Simulation summary

1. trigonal SSeTe2W2 [P3m1], H_i^{0} defect, 24-atom cell, from the pure elements: optB88-vdW formation energy E_f 0.92 eV
2. hexagonal HfMoN2 [P-6m2], V_N^{0} defect, 36-atom cell, from the pure elements: revPBE (remark: doubtful: it includes the strain energy of another functional's geometry) formation energy E_f 0.21 eV